| compound | symmetry | system | method | out-of-plane strain ε⊥ for the (0001) orientation [%] |
|---|---|---|---|---|
| ordered MoSe1.5Te0.5 | P3m1 | ε_biax = +1% in the (0001) plane | PBE+D3(BJ) | -0.422 |